Simulation summary

Compound & Symmetry & Functional & Formation energy [eV per atom] \\
\hline
tricesium arsenide & P6$_3$cm, #185 & AM05 & -0.23 \\